Simulation summary

- Be2PN3 [Cmc21], (110) surface, ending in BePN2 over BeN: DFT-r2SCAN offset of the empty surface band minimum below the bulk CBM 1.55 eV, isotropic surface stress f (tensile positive) -1.6 N/m